Computed values

compound & space group & system & theory & workfunction [eV] \\
\hline
L12 Pt3Zn (1 1 1) & #221 & 4.5 Å film & PBEsol & 5.4 \\
ZrTiSiGe (0 0 1) & #11 & 13.6 Å film & PBEsol & 2.9 \\